HSE run on CaScB4 [P6/mmm], (11-20) surface, 4.8 Å film finished: theoretical E_gap = 0.00 eV
HSE06+D3 run on PtSSe [Cm] finished: theoretical E_gap = 0.55 eV
GGA-PBEsol run on YPd2Bi [P4/mmm] finished: theoretical E_gap = 0.00 eV
r²SCAN+rVV10 run on VCr3 [Cmcm], (001) surface, 4.0 Å film finished: theoretical E_gap = 0.00 eV
HSE run on Sc2RuCo [Fm-3m] finished: theoretical E_gap = 0.00 eV
mBEEF run on CuTa2Sb3 [P-4m2] finished: theoretical E_gap = 0.00 eV
HSE run on NiAuSn2 [Pmmn], (001) surface, 9.0 Å film finished: theoretical E_gap = 0.00 eV
DFT-LDA run on HfAuAg, (110) film, about 8 Å thick finished: theoretical E_gap = 0.00 eV
HISS run on Fe5O8 [C2/m], (110) surface, 4.8 Å film finished: theoretical E_gap = 1.70 eV
HSE run on Ni4BC [I422] finished: theoretical E_gap = 0.00 eV
r²SCAN run on InGa2P2Sb [Cm] finished: theoretical E_gap = 0.38 eV
HISS run on PtS2Cl2 [C2/m], sheet, 2 layers finished: theoretical E_gap = 1.80 eV
HSE12s run on Ta5Cu [C2/m], (110) surface, 12.8 Å film finished: theoretical E_gap = 0.00 eV
r²SCAN run on NbCu2, (110) film, around 10 Å thick, {100} surface in the parent cubic setting, substitutional Ag on the outermost Cu sites finished: theoretical E_gap = 0.00 eV
mBEEF run on Ca2AlF8 [C2/m], (1 0 0)-oriented surface, 8.8 Å slab finished: theoretical E_gap = 0.00 eV
r²SCAN run on MgScIr2Ga2, (11-20) film, approx. thickness 9 Å, Al instead of the outermost Ga finished: theoretical E_gap = 0.00 eV
r²SCAN run on Zr2O2TeS [Imma] finished: theoretical E_gap = 1.35 eV
HISS run on Ti2Te [I4/mmm], (1 1 0)-oriented surface, 12.3 Å slab finished: theoretical E_gap = 0.00 eV
GGA-PBEsol run on Cs5HF4 [I4/m], (1 1 0)-oriented surface, 13.4 Å slab finished: theoretical E_gap = 2.48 eV
HSE run on Pd6Sb2P [P-62m], (10-10)-oriented surface, 6.0 Å slab finished: theoretical E_gap = 0.00 eV
MS-B86bl run on Sr2SbBr, (001) film, around 10 Å thick, {100} surface in the parent cubic setting, substitutional P on the outermost Sb sites finished: theoretical E_gap = 1.46 eV
HSE run on YO2 [C2/m], (010) surface, 3.7 Å film finished: theoretical E_gap = 4.10 eV
HSE run on ZnSiO3 [R3m], (11-20) surface, 7.8 Å film finished: theoretical E_gap = 4.62 eV
PBEsol+D3(BJ) run on Bi2Sb4SeTe8 [C2/m], sheet, 2L finished: theoretical E_gap = 0.39 eV